r²SCAN predicts that the O_i–P_Ru defect pair in hexagonal Ru (ruthenium metal) (No. 194) (supercell size: 96 sites) has an O–P distance in the lowest-energy configuration found of 1.67 Å.